Simulation summary

r2SCAN meta-GGA run on wurtzite copper hydride finished: D_calc = 6.81 g/cm3, cohesive energy E_c = 3.00 eV/atom; vs experiment: density 6.38 g/cm³ (wurtzite (B4))